Relaxed structures from a DFT study of Ta at the coincidence interface of Rh(111) with N-terminated TiN(111)

They can include metastable forms and reference structures, such as a clean host or a free molecule. Learned potentials proposed many of the starting structures, and made any amorphous part.

A periodic cell (N52Rh95TaTi39), relaxed in r2SCAN with the first 42 atoms held:
187
Lattice="10.7495 0 0 -5.3747 9.3093 0 -5.3747 3.1031 21.6533" pbc="T T T"
Ti 5.374 3.112 17.783
Ti -2.484 3.81 17.783
Ti 0.38 4.551 17.793
Ti 3.301 5.223 17.793
Ti -4.519 5.936 17.786
Ti -1.626 6.723 17.834
Ti 1.259 7.416 17.793
Ti -6.606 8.067 17.834
Ti -0.823 9.596 17.786
Ti -8.7 10.267 17.783
Ti -5.842 10.967 17.786
Ti -2.952 11.709 17.834
Ti -3.728 8.833 17.927
N 0.761 2.892 18.72
N 3.7 3.566 18.724
N -1.254 5.034 18.724
N 1.647 5.73 18.673
N -6.202 6.382 18.72
N -0.368 7.916 18.72
N 2.494 8.59 18.724
N -3.282 7.118 18.843
N -5.437 9.304 18.843
N -2.466 10.077 18.843
N -4.146 4.289 18.853
N 0.416 10.743 18.853
N -7.455 11.467 18.853
Rh -2.357 3.338 20.601
Rh 0.396 3.372 20.629
Rh 3.08 3.438 20.626
Rh -5.03 3.458 20.601
Rh -1.055 5.634 20.626
Rh -6.436 5.826 20.629
Rh -3.788 5.757 20.551
Rh -2.447 7.959 20.623
Rh 0.23 7.992 20.629
Rh -7.835 8.117 20.626
Rh -5.126 8.16 20.623
Rh -1.035 10.319 20.551
Rh -9.172 10.393 20.601
Rh -6.362 10.422 20.551
Rh -3.612 10.38 20.623
Rh 1.647 5.73 20.652
Rh 2.974 1.826 1.135
Rh 0.289 1.858 1.135
Rh 1.609 4.162 1.13
Rh -2.399 6.532 1.135
Rh 0.307 6.546 1.129
Rh 3.023 6.48 1.13
Rh 5.678 6.489 1.135
Rh -1.028 8.842 1.135
Rh 4.363 8.831 1.135
Rh 5.684 1.846 1.158
Rh 8.368 1.857 1.158
Rh 4.32 4.139 1.153
Rh -1.067 4.209 1.153
Rh 7.015 4.175 1.158
Rh -3.729 8.833 1.167
Rh 1.686 8.84 1.153
Rh -1.042 1.069 3.333
Rh 1.645 1.075 3.325
Rh 4.33 1.079 3.332
Rh 7.022 1.071 3.343
Rh -2.381 3.406 3.342
Rh 0.305 3.406 3.321
Rh 2.985 3.406 3.335
Rh 5.673 3.404 3.342
Rh -3.723 5.732 3.332
Rh -1.035 5.734 3.334
Rh 1.647 5.73 3.329
Rh 4.331 5.731 3.321
Rh -5.071 8.056 3.324
Rh -2.383 8.059 3.324
Rh 0.304 8.053 3.321
Rh 2.99 8.05 3.335
Rh -1.042 2.618 5.524
Rh 1.641 2.603 5.498
Rh 4.333 2.626 5.54
Rh 7.021 2.626 5.537
Rh 0.3 4.949 5.516
Rh -2.385 4.953 5.54
Rh 2.995 4.953 5.516
Rh 5.685 4.956 5.524
Rh -3.724 7.283 5.535
Rh -1.058 7.297 5.497
Rh 1.644 7.286 5.516
Rh 4.356 7.289 5.498
Rh -5.072 9.604 5.535
Rh -2.389 9.61 5.534
Rh 0.297 9.614 5.525
Rh 2.99 9.609 5.541
Rh 0.321 1.825 7.722
Rh 8.367 1.808 7.737
Rh 2.985 1.872 7.725
Rh 5.639 1.872 7.736
Rh -1.017 4.145 7.707
Rh -3.692 4.202 7.736
Rh 1.655 4.187 7.7
Rh 4.35 4.218 7.706
Rh -2.365 6.5 7.726
Rh 0.303 6.494 7.7
Rh 2.978 6.511 7.7
Rh 5.691 6.535 7.722
Rh -3.728 8.832 7.712
Rh -1.072 8.831 7.722
Rh 1.604 8.828 7.707
Rh 4.319 8.819 7.726
Rh -2.332 3.299 9.892
Rh 0.381 3.346 9.891
Rh 3.07 3.489 9.889
Rh 5.739 3.5 9.89
Rh -1.006 5.617 9.889
Ta 1.647 5.73 9.887
Rh 4.344 5.826 9.892
Rh -2.425 8 9.914
Rh 0.213 8.018 9.893
Rh -5.105 8.122 9.914
Rh 2.874 8.084 9.89
Rh -3.659 10.381 9.914
Rh 1.528 10.391 9.894
Rh -3.673 5.705 9.988
Rh -6.465 10.349 9.983
Rh -1.049 10.445 9.982
N -2.017 2.156 11.677
N -4.175 4.345 11.676
N -3.312 7.171 11.663
N -5.377 9.304 11.664
N -2.495 10.026 11.664
N 0.384 10.692 11.677
N 0.803 2.873 11.803
N 3.658 3.544 11.811
N -1.252 5.083 11.811
N 4.542 6.429 11.803
N -0.406 7.89 11.803
N 2.534 8.566 11.812
N 1.646 5.73 11.869
Ti 7.022 2.628 12.59
Ti 4.118 1.863 12.739
Ti -0.849 3.394 12.685
Ti 4.919 4.738 12.685
Ti -2.938 5.524 12.742
Ti -4.97 7.652 12.738
Ti -2.085 8.35 12.739
Ti 0.869 9.062 12.686
Ti -6.99 9.805 12.741
Ti -4.132 10.499 12.737
Ti 2.039 4.02 12.759
Ti -0.031 6.246 12.76
Ti 2.93 6.927 12.76
N 5.375 3.102 14.022
N -2.495 3.816 14.021
N 2.06 10.275 14.022
N 2.47 2.376 14.07
N 0.401 4.534 14.094
N 3.304 5.25 14.095
N -4.549 5.976 14.057
N -1.67 6.695 14.07
N 1.234 7.406 14.094
N -6.609 8.12 14.071
N -3.728 8.833 14.059
N -0.843 9.551 14.056
N -5.791 10.973 14.057
Ti -4.146 4.28 15.233
Ti 0.424 10.748 15.232
Ti -7.463 11.473 15.233
Ti 0.794 2.845 15.268
Ti 3.722 3.555 15.263
Ti -1.273 5.021 15.264
Ti 1.647 5.73 15.27
Ti -6.178 6.433 15.268
Ti -3.305 7.18 15.289
Ti -0.426 7.912 15.268
Ti 2.492 8.614 15.263
Ti -5.372 9.293 15.289
Ti -2.507 10.028 15.288
N 2.058 4.054 16.437
N -0.011 6.213 16.437
N 2.893 6.925 16.437
N -3.728 2.627 16.46
N -0.848 3.339 16.456
N 4.965 4.766 16.456
N -2.908 5.484 16.467
N -4.959 7.645 16.501
N -2.083 8.361 16.501
N 0.823 9.086 16.456
N -7.04 9.798 16.466
N -4.142 10.494 16.501
N -1.238 11.219 16.467

A periodic cell (N52Rh95TaTi39), relaxed in r2SCAN with the first 42 atoms held:
187
Lattice="10.7495 0 0 -5.3747 9.3093 0 -5.3747 3.1031 21.6533" pbc="T T T"
Ti 5.374 3.112 17.783
Ti -2.484 3.81 17.783
Ti 0.38 4.551 17.793
Ti 3.301 5.223 17.793
Ti -4.519 5.936 17.786
Ti -1.626 6.723 17.834
Ti 1.259 7.416 17.793
Ti -6.606 8.067 17.834
Ti -0.823 9.596 17.786
Ti -8.7 10.267 17.783
Ti -5.842 10.967 17.786
Ti -2.952 11.709 17.834
Ti -3.728 8.833 17.927
N 0.761 2.892 18.72
N 3.7 3.566 18.724
N -1.254 5.034 18.724
N 1.647 5.73 18.673
N -6.202 6.382 18.72
N -0.368 7.916 18.72
N 2.494 8.59 18.724
N -3.282 7.118 18.843
N -5.437 9.304 18.843
N -2.466 10.077 18.843
N -4.146 4.289 18.853
N 0.416 10.743 18.853
N -7.455 11.467 18.853
Rh -2.357 3.338 20.601
Rh 0.396 3.372 20.629
Rh 3.08 3.438 20.626
Rh -5.03 3.458 20.601
Rh -1.055 5.634 20.626
Rh -6.436 5.826 20.629
Rh -3.788 5.757 20.551
Rh -2.447 7.959 20.623
Rh 0.23 7.992 20.629
Rh -7.835 8.117 20.626
Rh -5.126 8.16 20.623
Rh -1.035 10.319 20.551
Rh -9.172 10.393 20.601
Rh -6.362 10.422 20.551
Rh -3.612 10.38 20.623
Rh 1.647 5.73 20.652
Rh 2.965 1.829 1.14
Rh 0.279 1.859 1.134
Rh 1.601 4.165 1.129
Rh -2.408 6.532 1.134
Rh 3.013 6.484 1.133
Rh 5.666 6.492 1.137
Rh 0.299 6.551 1.131
Rh -1.035 8.846 1.134
Rh 4.353 8.833 1.138
Rh 5.675 1.847 1.155
Rh 8.358 1.857 1.159
Rh 4.308 4.144 1.15
Rh -1.076 4.212 1.15
Rh 7.006 4.178 1.155
Rh -3.74 8.837 1.153
Rh 1.677 8.841 1.155
Rh -1.055 1.076 3.337
Rh 1.629 1.081 3.327
Rh 4.31 1.083 3.334
Rh 7.003 1.076 3.347
Rh -2.399 3.411 3.342
Rh 0.276 3.417 3.3
Rh 2.965 3.409 3.339
Rh 5.668 3.416 3.315
Rh -3.74 5.74 3.333
Rh -1.054 5.741 3.335
Rh 1.629 5.733 3.332
Rh 4.315 5.735 3.329
Rh -5.084 8.062 3.329
Rh -2.4 8.053 3.301
Rh 0.284 8.059 3.328
Rh 2.977 8.054 3.343
Rh -1.066 2.628 5.523
Rh 1.618 2.629 5.525
Rh 4.311 2.631 5.535
Rh 6.995 2.633 5.536
Rh -2.412 4.957 5.54
Rh 0.272 4.953 5.517
Rh 2.972 4.954 5.525
Rh 5.665 4.957 5.52
Rh -3.746 7.289 5.531
Rh -1.07 7.293 5.523
Rh 1.618 7.29 5.526
Rh 4.321 7.284 5.535
Rh -5.093 9.616 5.538
Rh -2.413 9.623 5.537
Rh 0.272 9.626 5.527
Rh 2.966 9.623 5.544
Rh 0.287 1.834 7.726
Rh 8.326 1.814 7.739
Rh 5.61 1.876 7.741
Rh -1.045 4.152 7.708
Rh 1.63 4.185 7.709
Rh 4.315 4.221 7.709
Rh 7.02 4.196 7.733
Rh -2.398 6.508 7.721
Rh 0.272 6.507 7.706
Rh 2.955 6.521 7.706
Rh 5.665 6.539 7.728
Rh -3.756 8.844 7.704
Rh -1.097 8.841 7.722
Rh 1.576 8.84 7.716
Rh 4.293 8.837 7.727
Ta 2.96 1.874 7.78
Rh -2.38 3.308 9.885
Rh 0.343 3.355 9.896
Rh 3.023 3.523 9.902
Rh 5.692 3.505 9.893
Rh -1.051 5.64 9.88
Rh 1.615 5.752 9.865
Rh 4.322 5.847 9.893
Rh -2.463 8.001 9.921
Rh 0.186 8.021 9.894
Rh -5.139 8.135 9.922
Rh 2.869 8.105 9.883
Rh -3.73 10.375 9.912
Rh -1.138 10.401 9.938
Rh 1.456 10.396 9.94
Rh -3.701 5.705 9.957
Rh -6.513 10.366 9.968
N -2.004 2.151 11.677
N -4.162 4.339 11.685
N -3.302 7.175 11.674
N -5.366 9.298 11.69
N -2.484 10.032 11.667
N 0.432 10.709 11.735
N 0.816 2.861 11.791
N 3.681 3.528 11.807
N -1.243 5.08 11.798
N 1.656 5.723 11.848
N 4.555 6.423 11.801
N -0.391 7.9 11.805
N 2.544 8.569 11.805
Ti 7.051 2.633 12.614
Ti 4.141 1.86 12.733
Ti -0.831 3.394 12.683
Ti 2.048 4.037 12.736
Ti 4.932 4.735 12.682
Ti -2.924 5.528 12.732
Ti 0.003 6.236 12.725
Ti 2.917 6.907 12.729
Ti -4.964 7.647 12.741
Ti -2.067 8.351 12.735
Ti 0.887 9.063 12.699
Ti -6.975 9.799 12.74
Ti -4.117 10.5 12.753
N 5.386 3.101 14.031
N -2.483 3.817 14.024
N 2.077 10.272 14.038
N 2.478 2.374 14.073
N 0.41 4.533 14.084
N 3.313 5.246 14.086
N -4.541 5.974 14.057
N -1.66 6.694 14.067
N 1.245 7.403 14.089
N -6.601 8.118 14.073
N -3.717 8.831 14.064
N -0.834 9.549 14.062
N -5.78 10.972 14.059
Ti -4.137 4.283 15.235
Ti 0.433 10.747 15.242
Ti -7.449 11.471 15.236
Ti 0.805 2.847 15.266
Ti 3.725 3.552 15.259
Ti -1.267 5.024 15.259
Ti 1.653 5.726 15.261
Ti -6.177 6.431 15.263
Ti -3.303 7.179 15.291
Ti -0.417 7.902 15.264
Ti 2.505 8.609 15.265
Ti -5.362 9.295 15.295
Ti -2.496 10.023 15.292
N 2.063 4.054 16.436
N -0.005 6.211 16.436
N 2.897 6.922 16.436
N -3.723 2.627 16.462
N -0.842 3.34 16.455
N 4.969 4.766 16.454
N -2.901 5.483 16.467
N -4.956 7.643 16.502
N -2.077 8.358 16.499
N 0.828 9.082 16.454
N -7.035 9.796 16.468
N -4.137 10.493 16.501
N -1.233 11.219 16.468

A periodic cell (N52Rh95TaTi39), relaxed in r2SCAN with the first 42 atoms held:
187
Lattice="10.7495 0 0 -5.3747 9.3093 0 -5.3747 3.1031 21.6533" pbc="T T T"
Ti 5.374 3.112 17.783
Ti -2.484 3.81 17.783
Ti 0.38 4.551 17.793
Ti 3.301 5.223 17.793
Ti -4.519 5.936 17.786
Ti -1.626 6.723 17.834
Ti 1.259 7.416 17.793
Ti -6.606 8.067 17.834
Ti -0.823 9.596 17.786
Ti -8.7 10.267 17.783
Ti -5.842 10.967 17.786
Ti -2.952 11.709 17.834
Ti -3.728 8.833 17.927
N 0.761 2.892 18.72
N 3.7 3.566 18.724
N -1.254 5.034 18.724
N 1.647 5.73 18.673
N -6.202 6.382 18.72
N -0.368 7.916 18.72
N 2.494 8.59 18.724
N -3.282 7.118 18.843
N -5.437 9.304 18.843
N -2.466 10.077 18.843
N -4.146 4.289 18.853
N 0.416 10.743 18.853
N -7.455 11.467 18.853
Rh -2.357 3.338 20.601
Rh 0.396 3.372 20.629
Rh 3.08 3.438 20.626
Rh -5.03 3.458 20.601
Rh -1.055 5.634 20.626
Rh -6.436 5.826 20.629
Rh -3.788 5.757 20.551
Rh -2.447 7.959 20.623
Rh 0.23 7.992 20.629
Rh -7.835 8.117 20.626
Rh -5.126 8.16 20.623
Rh -1.035 10.319 20.551
Rh -9.172 10.393 20.601
Rh -6.362 10.422 20.551
Rh -3.612 10.38 20.623
Rh 1.647 5.73 20.652
Rh 2.978 1.834 1.132
Rh 0.291 1.867 1.134
Rh -1.062 4.215 1.15
Rh 1.615 4.171 1.133
Rh -2.397 6.54 1.132
Rh 3.027 6.489 1.133
Rh 5.68 6.496 1.137
Rh 0.311 6.556 1.128
Rh 4.366 8.836 1.137
Rh -1.024 8.85 1.143
Rh 5.685 1.856 1.155
Rh 8.373 1.866 1.155
Rh 4.322 4.149 1.155
Rh 7.015 4.183 1.158
Rh -3.725 8.839 1.155
Rh 1.69 8.846 1.152
Rh -1.035 1.086 3.331
Rh 1.638 1.097 3.3
Rh 4.335 1.092 3.333
Rh 7.038 1.092 3.319
Rh -2.375 3.421 3.341
Rh 0.311 3.421 3.325
Rh 2.988 3.417 3.342
Rh 5.679 3.418 3.346
Rh -1.031 5.738 3.31
Rh 1.65 5.747 3.331
Rh 4.337 5.748 3.329
Rh -3.715 5.752 3.336
Rh -5.061 8.074 3.33
Rh -2.375 8.076 3.328
Rh 0.309 8.07 3.329
Rh 2.998 8.067 3.343
Rh -1.037 2.643 5.528
Rh 1.649 2.64 5.525
Rh 4.346 2.644 5.537
Rh 7.032 2.646 5.534
Rh -2.377 4.978 5.534
Rh 0.304 4.972 5.517
Rh 3.001 4.972 5.527
Rh 5.7 4.973 5.53
Rh -3.713 7.308 5.538
Rh -1.033 7.311 5.531
Rh 1.653 7.312 5.523
Rh 4.351 7.307 5.535
Rh -5.061 9.632 5.53
Rh -2.375 9.631 5.53
Rh 0.305 9.636 5.529
Rh 2.999 9.638 5.537
Rh 8.367 1.84 7.735
Rh 0.329 1.852 7.723
Rh 3.006 1.89 7.722
Rh 5.662 1.909 7.735
Rh -3.681 4.231 7.739
Rh -1.006 4.183 7.709
Rh 1.665 4.212 7.705
Rh 4.362 4.242 7.712
Rh -2.349 6.539 7.729
Rh 0.315 6.529 7.705
Rh 2.996 6.538 7.706
Rh -5.04 6.56 7.729
Rh -3.705 8.862 7.703
Rh 1.624 8.857 7.714
Rh 4.338 8.851 7.728
Ta -1.031 8.876 7.777
Rh -2.326 3.341 9.886
Rh 0.387 3.373 9.887
Rh 3.075 3.498 9.886
Rh 5.755 3.556 9.91
Rh -1.007 5.668 9.895
Rh 1.67 5.749 9.866
Rh 4.362 5.854 9.887
Rh 0.257 8.035 9.916
Rh -2.415 8.063 9.886
Rh 2.921 8.112 9.889
Rh -5.091 8.158 9.922
Rh -3.663 10.412 9.917
Rh 1.534 10.426 9.91
Rh -1.054 10.489 9.95
Rh -3.654 5.78 9.982
Rh -6.468 10.381 9.95
N -2.024 2.148 11.678
N -4.183 4.322 11.703
N -3.33 7.139 11.716
N -5.379 9.289 11.681
N -2.501 10.012 11.665
N 0.379 10.688 11.691
N 0.796 2.864 11.79
N 3.659 3.529 11.803
N -1.263 5.07 11.797
N 1.638 5.726 11.846
N 4.537 6.412 11.806
N -0.432 7.896 11.796
N 2.523 8.563 11.802
Ti 7.016 2.613 12.599
Ti -0.853 3.384 12.684
Ti 2.029 4.039 12.724
Ti 4.909 4.723 12.693
Ti -2.947 5.504 12.746
Ti -0.021 6.232 12.722
Ti 2.903 6.905 12.73
Ti -4.979 7.632 12.739
Ti -2.099 8.337 12.748
Ti 0.857 9.055 12.691
Ti -6.994 9.795 12.729
Ti -4.136 10.494 12.734
Ti 4.108 1.855 12.757
N 5.369 3.091 14.029
N -2.498 3.806 14.028
N 2.056 10.267 14.025
N 2.464 2.369 14.068
N 0.397 4.53 14.084
N 3.297 5.241 14.088
N -4.557 5.966 14.07
N -1.674 6.685 14.074
N 1.228 7.399 14.084
N -6.616 8.112 14.073
N -3.735 8.826 14.066
N -0.849 9.54 14.06
N -5.796 10.966 14.054
Ti -4.153 4.269 15.238
Ti 0.418 10.739 15.236
Ti -7.463 11.465 15.234
Ti 0.798 2.841 15.261
Ti 3.711 3.548 15.263
Ti -1.276 5.018 15.261
Ti 1.64 5.724 15.26
Ti -6.19 6.429 15.267
Ti -3.315 7.171 15.296
Ti -0.428 7.901 15.263
Ti 2.49 8.608 15.262
Ti -5.374 9.292 15.289
Ti -2.509 10.016 15.294
N 2.054 4.051 16.436
N -0.013 6.206 16.435
N 2.888 6.92 16.435
N -3.73 2.622 16.463
N -0.849 3.335 16.453
N 4.959 4.763 16.455
N -2.909 5.478 16.468
N -4.964 7.64 16.501
N -2.085 8.355 16.501
N 0.821 9.079 16.455
N -7.043 9.792 16.466
N -4.146 10.491 16.5
N -1.242 11.216 16.468

A slab (N52Rh96TaTi39), relaxed in r2SCAN with the first 42 atoms held:
188
Lattice="10.7495 0 0 -5.3747 9.3093 0 0 0 32.72" pbc="T T F"
Ti 4.55 0.288 12.48
Ti 7.422 0.958 12.477
Ti -0.469 1.658 12.48
Ti 2.421 2.4 12.529
Ti 5.373 3.112 12.477
Ti 8.263 3.81 12.477
Ti 0.378 4.551 12.488
Ti 3.299 5.223 12.488
Ti 6.228 5.936 12.48
Ti -1.627 6.724 12.529
Ti 1.257 7.416 12.488
Ti 4.141 8.067 12.529
Ti -3.73 8.833 12.622
N 0.759 2.892 13.415
N 3.698 3.566 13.418
N -1.256 5.034 13.418
N 1.645 5.73 13.367
N 4.545 6.382 13.415
N -0.37 7.916 13.415
N 2.493 8.59 13.418
N 2.907 0.768 13.537
N 5.789 1.435 13.547
N 8.667 2.158 13.547
N 6.601 4.289 13.547
N -3.284 7.118 13.537
N 5.31 9.304 13.537
Rh 4.339 1.011 15.246
Rh 9.76 1.114 15.246
Rh 6.96 5.757 15.246
Rh 1.761 1.071 15.317
Rh 6.95 1.084 15.296
Rh 8.39 3.339 15.296
Rh 0.394 3.373 15.324
Rh 3.078 3.438 15.32
Rh 5.717 3.459 15.296
Rh -1.057 5.635 15.32
Rh 1.645 5.73 15.347
Rh 4.311 5.826 15.324
Rh -2.448 7.959 15.317
Rh 0.228 7.992 15.324
Rh 2.913 8.118 15.32
Rh 5.621 8.16 15.317
Ta -0.416 1.663 5.396
N 8.791 2.112 6.342
N -0.033 0.112 6.356
N 0.734 2.776 6.353
N 2.856 0.723 6.542
N 5.804 1.445 6.478
N 3.684 3.579 6.476
N 6.618 4.277 6.474
N -1.245 4.988 6.532
N 1.646 5.697 6.479
N 4.557 6.467 6.477
N -3.343 7.18 6.492
N -0.425 7.879 6.474
N 2.497 8.61 6.532
Ti 4.152 1.919 7.278
Ti 6.992 2.639 7.33
Ti 2.081 4.074 7.326
Ti 4.95 4.77 7.255
Ti -2.933 5.506 7.281
Ti 0.002 6.226 7.28
Ti 2.888 6.895 7.273
Ti 5.779 7.606 7.341
Ti -2.065 8.333 7.297
Ti 0.8 9.07 7.279
Ti -0.873 3.483 7.545
Ti 8.989 0.38 7.56
Ti 1.37 1.148 7.568
N 7.438 0.967 8.748
N 5.362 3.102 8.727
N 8.252 3.813 8.747
N 3.298 5.253 8.734
N 6.199 5.974 8.744
N 4.549 0.237 8.782
N -0.42 1.663 8.828
N 2.465 2.39 8.764
N 0.413 4.521 8.754
N -1.668 6.703 8.782
N 1.218 7.388 8.771
N 4.141 8.11 8.758
N -3.742 8.831 8.778
Ti 5.831 1.411 9.925
Ti 3.733 3.523 9.92
Ti 6.629 4.316 9.919
Ti 1.606 5.707 9.914
Ti 4.503 6.445 9.917
Ti -0.414 7.886 9.933
Ti 10.737 0.014 10.028
Ti 2.897 0.713 9.996
Ti 8.687 2.15 9.993
Ti 0.79 2.846 9.999
Ti -1.281 5.034 9.959
Ti -3.318 7.209 9.967
Ti 2.479 8.595 9.969
N 2.064 4.055 11.115
N 4.961 4.769 11.124
N -0.007 6.223 11.131
N 2.889 6.903 11.126
N 9.073 0.472 11.18
N 1.243 1.182 11.204
N 4.145 1.919 11.162
N 7.013 2.634 11.154
N -0.844 3.35 11.164
N -2.918 5.495 11.164
N 5.782 7.635 11.178
N -2.077 8.354 11.193
N 0.805 9.078 11.155
Rh 0.302 0.334 17.486
Rh 3.017 0.279 17.485
Rh 5.672 0.287 17.486
Rh 8.346 0.322 17.488
Rh -1.031 2.631 17.488
Rh 1.68 2.631 17.503
Rh 4.359 2.629 17.488
Rh 7.019 2.625 17.511
Rh -2.4 4.927 17.487
Rh 0.306 4.946 17.509
Rh 2.991 4.962 17.507
Rh 5.664 4.962 17.488
Rh -1.058 7.246 17.503
Rh -3.763 7.263 17.483
Rh 1.635 7.279 17.508
Rh 4.309 7.311 17.504
Rh 0.3 1.843 19.677
Rh 2.987 1.844 19.687
Rh 5.672 1.848 19.679
Rh 8.361 1.848 19.68
Rh -1.048 4.175 19.683
Rh 1.643 4.172 19.694
Rh 4.331 4.175 19.683
Rh 7.017 4.176 19.679
Rh -2.394 6.504 19.687
Rh 0.294 6.505 19.694
Rh 2.989 6.507 19.694
Rh 5.676 6.507 19.678
Rh -3.733 8.83 19.68
Rh -1.051 8.832 19.678
Rh 1.642 8.834 19.683
Rh 4.332 8.834 19.689
Rh 1.642 1.073 21.891
Rh 4.332 1.069 21.889
Rh 7.018 1.073 21.891
Rh 9.704 1.075 21.889
Rh 0.297 3.402 21.887
Rh 2.987 3.398 21.89
Rh 5.673 3.397 21.891
Rh 8.358 3.4 21.892
Rh -1.047 5.726 21.89
Rh 1.642 5.726 21.891
Rh 4.327 5.723 21.887
Rh 7.013 5.725 21.888
Rh -2.389 8.053 21.89
Rh 0.302 8.054 21.887
Rh 2.986 8.056 21.891
Rh 5.671 8.053 21.891
Rh 0.297 0.297 24.069
Rh 2.984 0.294 24.069
Rh 5.672 0.294 24.068
Rh 8.361 0.296 24.07
Rh -1.047 2.624 24.068
Rh 1.638 2.622 24.067
Rh 4.326 2.62 24.069
Rh 7.014 2.623 24.07
Rh 2.983 4.948 24.072
Rh 5.669 4.95 24.068
Rh -2.394 4.952 24.069
Rh 0.294 4.952 24.073
Rh -3.737 7.278 24.068
Rh -1.048 7.279 24.068
Rh 1.641 7.278 24.073
Rh 4.328 7.277 24.068
Rh 0.298 1.847 26.221
Rh 2.987 1.846 26.222
Rh 5.674 1.848 26.223
Rh 8.359 1.847 26.223
Rh -1.046 4.173 26.223
Rh 1.643 4.173 26.222
Rh 4.33 4.173 26.223
Rh 7.017 4.173 26.223
Rh -2.39 6.5 26.221
Rh 0.298 6.502 26.222
Rh 2.987 6.501 26.222
Rh 5.673 6.501 26.222
Rh -3.732 8.829 26.221
Rh -1.045 8.829 26.221
Rh 1.642 8.83 26.223
Rh 4.33 8.83 26.222
